## bimolecular gas-phase exchange SiH2I2 + Zn(C2H5)2 → SiH2ICH2CH3 + Zn(C2H5)I
ωB97X-D3(BJ) results
first reactant's reacting Si–I bond length: 2.41 Å
first-reactant Mayer bond order for the Si–I bond that undergoes reaction: 1.18
Hirshfeld stockholder charge of the first reactant's silicon atom: 0.24 e
length of the reacting Zn–C bond in the second reactant: 1.96 Å
Mayer bond index for the Zn-C bond that reacts in the second reactant: 0.97
Hirshfeld charge on Zn in the second reactant: 0.48 e

## the transition state of the gas-phase reaction HfI4 + cyclo[CH2SiH2CH2SiH2] → Hf(CH2SiH2CH2SiH2I)I3, singlet path; second reactant: a molecular model of a carbosilane ring of two Si; surface modeled: a low-k organosilicate
ωB97X-D3(BJ) results
remark: another of the model's groups binds in the highest saddle, which may lie too low
length of the developing silicon–iodine bond: 2.67 Å
Mayer's bond order for the nascent silicon-iodine bond: 0.70

## gaseous SiI3⁻, singlet, anion of: triiodosilyl radical
ωB97X-D3(BJ) results
Si(center)–I(ligand) distance: 2.563 Å
I–Si–I interatomic angle: 98 °

## gaseous SiI2⁻, doublet, anion of: diiodosilylene
ωB97X-D3(BJ) results
Si(center)–I(ligand) distance: 2.578 Å
I–Si–I interatomic angle: 98 °

## the gas-phase ligand exchange SiH2I2 + AlH3 → SiH3I + AlH2I
ωB97X-D3(BJ) results
first reactant's reacting Si–I bond length: 2.41 Å
first-reactant Mayer bond order for the Si–I bond that undergoes reaction: 1.18
Hirshfeld stockholder charge of the first reactant's silicon atom: 0.24 e
length of the reacting Al–H bond in the second reactant: 1.59 Å
Mayer bond index for the Al-H bond that reacts in the second reactant: 0.95
Hirshfeld charge on Al in the second reactant: 0.49 e

## gas-phase conversion of SiHCl3 to SiHCl2I via protonolysis by HI with release of HCl
ωB97X-D3(BJ) results
length of the newly formed Si–I bond in the first product: 2.40 Å
first-product Mayer bond order for the newly created Si–I bond: 1.21
Hirshfeld stockholder charge on the first product's silicon atom: 0.30 e
length of the newly formed H–Cl bond in the second product: 1.28 Å
second-product Mayer bond order for the newly created H–Cl bond: 0.99

## homogeneous gas reaction SiH2I2 + SiH2 → SiH2ISiH2I (bond insertion)
ωB97X-D3(BJ) results
first reactant's reacting Si–I bond length: 2.41 Å
first-reactant Mayer bond order for the Si–I bond that undergoes reaction: 1.18
Hirshfeld stockholder charge of the first reactant's silicon atom: 0.24 e

## gas-phase TS connecting the reactants HfI4 and SiH(OSiH3)3 with the products HfHI3 and SiI(OSiH3)3, singlet path; second reactant: a molecular model of a hydride; surface modeled: silica
ωB97X-D3(BJ) results
remark: another of the model's groups binds in the highest saddle, which may lie too low
length of the developing silicon–iodine bond: 2.69 Å
Mayer's bond order for the nascent silicon-iodine bond: 0.65